Simulation summary

crystal; space group; case; method; result
rhombohedral Hf3 S3 Se2 Te1; R3; 2D sheet, 2 layers; r²SCAN+rVV10; calculated energy gap 0.77 eV
Ba3NiGe2O8; P-3m1; -; DFT-HSE06; "calculated electronic gap between occupied and empty levels 5.025 eV; max. atomic spin moment ms 1.786 Bohr magnetons"
monoclinic N6 Zn1; C2; F dopant on a N site (FN) (site 4 of 8), 2.78% F; optPBE-vdW; "total magnetization of the cell 2 Bohr magnetons; max. atomic spin moment ms 0.632 Bohr magnetons"
BaWO4; C2/c; -; DD-RSH-CAM; "calculated largest Eg near the Fermi energy 8.336 eV; calculated electronic gap between occupied and empty levels 8.336 eV"